Calculated properties

formula, system, functional, remark, result
gaseous WOCl4⁻, "doublet, anion of: tetrachlorooxotungsten", ωB97X-D3(BJ), -, zero-point energy 0.226 eV; lowest harmonic wavenumber 42 cm-1; highest harmonic wavenumber 1083 cm-1
CoCp2 adsorbed on α-cristobalite SiO2(101) with 4.9 single silanols per nm², 0.61 intact molecules per nm², r2SCAN+rVV10, -, shortest nonbonded distance from adsorbate Co to surface H 2.72 Å; largest change in Co-C bond length on adsorption 0.090 Å; largest change in C-C bond length on adsorption -0.038 Å
Ta(HN(CH3)2)(NH) adsorbed on N-terminated ε-TaN(10-11), -, r2SCAN+rVV10//rev-vdW-DF2, the same calculation in rev-vdW-DF2 missed its lab check, "formation energy (against Ta(s), CH4(g), NH3(g) and H2(g)) -0.31 eV"
SiH2N(CH3)2(ads) → SiHN(CH3)2(ads) + H(ads) on Si-terminated Mo5Si3(110), -, RPBE//rev-vdW-DF2, not checked against measurements, reaction energy (each species adsorbed separately) -0.15 eV
sinoite (Si2N2O), "complex formed by an O-site vacancy and a N antisite on the O site, charge 0, spin 1/2, about Cs symmetry, nucleus: N with 3 Si at 1.72 to 1.75 Å, 2.62 Å from the atom with the most spin, mean of 2 alike", DFT-HSE06, -, principal ¹⁴N hyperfine value (smallest in size) 5.63 MHz; principal ¹⁴N hyperfine value (middle in size) 5.75 MHz; principal ¹⁴N hyperfine value (largest in size) 15.3 MHz; core-polarization part of the isotropic ¹⁴N hyperfine coupling -2.95 MHz
clean Mo(110), "reaction [C4H10O3P]* + Mo(cht)(CO)3 → [C4H10O3P]Mo(cht)(CO)2* + CO (Mo(cht)(CO)3 = tricarbonyl(cycloheptatriene)molybdenum) at a full inhibitor layer of butylphosphonic acid (bound by BuPO3H2 → PC4H10O3* + ½ H2; 5.9 per nm²), less one molecule per cell,, surface cell area 1.54 nm², p = 10 Pa", transition-state theory on optB88-vdW//r2SCAN+rVV10, "not checked against measurements; a structure isn't fully relaxed; from a constrained structure, not a true saddle; the reference layer relaxed to a lower form; with estimated vibrations", Arrhenius activation energy of the reaction from the adsorbed state (250 °C) 4.69 eV; log10 of the rate constant of the reaction from the adsorbed state in s⁻¹ (250 °C) -35.5; log10 of the reaction probability per collision (250 °C) -47.3
sublimation Ga2(C5H8N3)2(Me)4(s) → Ga2(C5H8N3)2(Me)4(g) (C5H8N3 has SMILES C1CN2CC[N-]C2=N1), "molecular crystal, P-1, Z = 2 per primitive cell, hypothetical packing taken from the Al analogue, ordered model of a disordered structure", r2SCAN-D4//rev-vdW-DF2, the same calculation in rev-vdW-DF2 missed its lab check on differences between like compounds, static sublimation energy (no vibrations) 138.2 kJ/mol; sublimation enthalpy at 298 K (estimated as the static energy minus 2RT) 133.2 kJ/mol; D4 dispersion part of the static sublimation energy 90.6 kJ/mol
NH3-assisted hydrolysis of the Al–N bond in the AlN cluster model Al(OH)2(H2O)-NHAl(OH)2(H2O) in aqueous solution, "3 additional explicit water molecules, 1 M etchant, hydrolysis", r2SCAN-D4/SMD//B3LYP-D4, "this method missed its lab check; the metal has fewer neighbors than in many solids, so may react far more easily than its film; the metal may hold too few waters; ωB97M-V's barriers on metals are below measured ones; forms with a further bridge, which can be much lower, were left out", "Gibbs energy barrier at 25 °C (largest rise from the reactants or any minimum reached first) 46.8 kJ/mol; log10 of the Eyring rate per bond in s⁻¹ (25 °C, 1 mol/L of etchant) 4.6"
tetragonal (P42/nmc) Hf0.5Zr0.5O2 with Ce on 6.25% of the cation sites, "clamped to the polar phase's (111) plane at +2% biaxial strain, in its own lowest orientation, one quasi-random Hf15Zr15Ce2O64 cell", r2SCAN+rVV10, "this method missed its lab check; the tetragonal cell is distorted, and is tetragonal only on average", "mean static permittivity (at fixed strain) 29.2; static permittivity normal to the film (at fixed strain, with its fourfold axis at about 55° to the film's normal) 26.1; lowest principal static permittivity (at fixed strain) 19.6; middle principal static permittivity (at fixed strain) 30.4; highest principal static permittivity (at fixed strain) 37.6"
cubic diamond (C), "substitutional F atom, defect charge +2, spin moment 1 μ_B, phonon-electron scattering not included", HSE06 (partly with r2SCAN force constants) + T-matrix and Boltzmann transport, "the same calculation in r2SCAN missed its lab check on dopants that give free carriers; leaves out scattering by the defect's spin or reorientation; rough, as it's largely extrapolated to long waves; from a small supercell, whose images affect the defect strongly", lattice thermal conductivity at 300 K (1e21 defects/cm³) 221 W/(m K)
gaseous AsCl⁺, "doublet, cation of: arsenic monochloride", ωB97X-D3(BJ), -, Hirshfeld charge on the As atom 0.79 e; Hirshfeld charge on the Cl atom 0.21 e; Hirshfeld spin population on the As atom 0.86; Hirshfeld spin population on the Cl atom 0.14
bare Co(0001), "reaction MoCp2H2 → C10H11Mo* + H* (by C-H scission; MoCp2H2 = bis(cyclopentadienyl)dihydridomolybdenum), 0.84 nm² cell", rev-vdW-DF2//r2SCAN+rVV10, not checked against measurements, reaction energy (from the separated reactants to the adsorbed products) -2.19 eV